DFT results

α-cristobalite SiO2(101) with 4.9 single silanols per nm², O atom (in C6H21HfN3O4Ta; bonded to H and Ta; donating an H bond to O; one of 3 alike) of the adsorbed product of the step Ta-O-H* + Hf(NMe2)4 → Ta-O-Hf(NMe2)3* + HNMe2 (earlier: TaCl5 binds at O-H and loses Cl as HCl, then H2O replaces the grafted group's Cl with OH, releasing HCl (four times)), coverage 0.61 per nm² / PBEsol ΔSCF on r²SCAN+rVV10 geometries (remark: its lab check passed, but had no case like this; the product may have lower forms) / O 1s XPS peak position on a binding-energy scale zeroed at the adsorbate-free surface's vacuum level and calibrated with one measured line 536.74 eV / O 1s chemical shift referenced to the substrate's own O 1s line -1.20 eV